Simulation summary

Q: What does B3LYP give for Mg31InGe16 (space group I-43m)?
A: The crystal density is 3.18 g/cc and the energy relative to competing phases is 21 meV per atom.